DFT results

In3GaAs3Sb (space group #38); SOGGA11 (remark: without LO-TO splitting); highest optical phonon frequency at Γ 257 1/cm